Simulation summary

monoclinic (P21/c) Hf0.5Zr0.5O2 with Ti on 12.5% of the cation sites, clamped to the polar phase's (001) plane at -2% biaxial strain, in its own lowest orientation, one quasi-random Hf14Zr14Ti4O64 cell by r2SCAN+rVV10 (remark: not checked against measurements) → average clamped static dielectric constant 20.0, ε_⊥ at constant strain (long axis ∥ film normal, twofold axis in the film plane) 16.3, one third of the trace of the optical dielectric tensor 5.02, ε_min^S (static, smallest principal value) 15.8, ε_2^S (static, ε_1^S ≤ ε_2^S ≤ ε_3^S, principal values) 21.7, highest principal static relative permittivity at constant strain 22.4
adsorbate-free MgO(100), band of the antisymmetric deformation of CH3 bonded to Si (mixed with the antisymmetric deformation of CH3 bonded to N; 3 modes per cell) at the reacting site after the step SiMe3(NMe2) → SiMe3* + NMe2*, slab model with a cell area of 1.4 nm² by r2SCAN+rVV10 (remark: not checked against measurements; the product may have lower forms) → absolute IR intensity A per cell (E-field perpendicular to the surface) 3.8 km/mol
cubic AlRh in Pm-3m, cobalt diffusing by the vacancy mechanism, at a Rh lattice site with a paired Rh vacancy, rich limits bounded by the pure elements or by spontaneously forming vacancies, no competing compounds included by RPBE on r2SCAN geometries (remark: the same calculation in r2SCAN missed its lab check; an upper bound; diffusion in real samples may be far faster) → activation energy of diffusion with equilibrium vacancies, Rh-rich 4.74 eV, activation energy of diffusion with equilibrium vacancies, Al-rich 3.15 eV
NH2O⁻-induced Si–Si bond breaking in water at a SiF2-Si edge position of the H-passivated Si10 cage mimicking Si(100), 3 extra explicit H2O, [etchant] = 1 M, associative pathway by r2SCAN-D4/SMD//B3LYP-D4 (remark: this method missed its lab check) → effective activation Gibbs energy at 25 °C (maximum rise above the lowest preceding minimum, reactants included) 31.8 kJ mol⁻¹, log10 of the Eyring rate constant per bond (s⁻¹) at 25 °C and 1 M etchant 7.2
sinoite (N2OSi2), chromium-on-silicon substitution, charge -1, spin 3/2, about C1 symmetry, nucleus: Si with 1 O at 1.64 Å and 3 N at 1.69 to 1.74 Å, 2.99 Å from the atom with the most spin by r2SCAN on HSE06 geometries → N↑ − N↓ in the atom's Voronoi cell 0.011 electrons
the gas-phase reaction MoO2Br2 + Si(NH2)3 → MoOBr2 + Si(O)(NH2)3, second reactant: a molecular model of a K centre, which is a threefold Si with an unpaired electron; surface modeled: silicon nitride by PW6B95-D3(BJ) on a saddle from the learned potential OrbMol-v2 (remark: not checked against measurements; DFT didn't confirm this saddle) → transition-state electronic energy relative to the separated reactants (doublet path, step 2 of 2) 63.8 kJ/mol
elementary step HN(CH3)2* + * → N(CH3)2* + H* on Pt(111) by optB88-vdW//rev-vdW-DF2 (remark: not checked against measurements) → Δ_rE for separately adsorbed species 0.74 eV
perovskite SrZrO3 supercell of 8 formula units with 1 Zr replaced by Mg and another 2 by Ta, lowest-energy configuration located, stress-free, space-group symmetry P-1, a_pc ≤ b_pc ≤ c_pc, clamped single domain at 0 K by PBEsol (remark: the same calculation in r2SCAN+rVV10 missed its lab check) → average total (electronic + ionic) dielectric constant 40.2, static dielectric tensor component ε_aa 40.3, static permittivity ε_b 42.4, static ε_r along c 37.9
the reaction cyclo[CH(O)CHCHCHCHCH]* → C6H6* + O* on Rh(100) by RPBE//rev-vdW-DF2 (remark: not checked against measurements) → Δ_rE for separately adsorbed species -1.20 eV
wurtzite GaN, nitrogen monovacancy complexed with a beryllium-on-gallium substitution, net spin moment: 0 μB for charge +2, 1 μB for charge +1 by r2SCAN + one-dimensional multiphonon theory with HSE06 coupling (remark: one charge is never the lowest (negative U); from an extrapolated curve; other routes probably dominate; such values missed their lab check badly, and real capture can be far faster) → direct nonradiative multiphonon electron capture cross section at T = 300 K, initial charge state +2 6.3e-15 cm²
cubic BN in F-43m, carbon-on-nitrogen substitution complexed with a carbon-on-nitrogen substitution, ground-state configuration in each charge state by r²SCAN (remark: not checked against measurements) → lowest diagonal component of the elastic dipole tensor in its principal axes, for charge state -1 and a Fermi level at the valence band edge (positive if it swells the crystal) 2.4 eV, middle principal elastic dipole moment at charge -1, Fermi level at VBM (sign convention: positive expands the crystal) 11.8 eV, largest principal elastic dipole component, q = -1, Fermi level referenced to and set at the VBM (positive sign for lattice dilation) 14.6 eV
Si3Ge in the P-4m2 structure with 2.08% substitution of Si by Be (7.5×10²⁰ cm⁻³), ordered alloy host, neutral dopants in a periodic supercell, site with 2 Si and 2 Ge neighbors, lattice fixed at undoped r2SCAN values, C_2v site, without spin-orbit coupling by r²SCAN (remark: not checked against measurements) → calculated E_C − E_V of the undoped host 0.553 eV
gas-phase dissociative ionization e⁻ + SeMe(OSiMe3) → Se(OSiMe3) + CH3⁺ + 2 e⁻ by ωB97M-V//ωB97X-D3(BJ) (remark: not checked against measurements) → thermochemical threshold at 0 K 12.29 eV
GeO2-on-germanium system with (001) substrate orientation, Ge atom (bonded to 3 O at 1.86 to 1.92 Å; 0.0 Å from the defect's centre; 3.4 Å into the amorphous GeO2 from the interface) at a Ge dangling bond (backed by three O) (charge -1; 3.4 Å into the amorphous GeO2 from the interface) in a stack by r2SCAN ΔSCF on HSE06 geometries (remark: atoms' shifts narrowly missed their lab check; one small model of the interface; includes this model's interface dipole) → Ge 2p core-level shift relative to the mean binding energy inside defect-free Ge -0.43 eV
tetragonal Al3Ru2 in I4/mmm, gold diffusing by the vacancy mechanism, replacing ruthenium, with a ruthenium-site vacancy as its partner by optB86b-vdW on r2SCAN geometries (remark: not checked against measurements) → vacancy–solute binding energy, positive for attraction 0.27 eV
gaseous SiHCl2Br, name: bromodichlorosilane by binary-encounter-Bethe (BEB) theory on G0W0 levels//ωB97X-D3(BJ) (remark: not checked against measurements) → electron energy E_max at peak ionization cross section 66 eV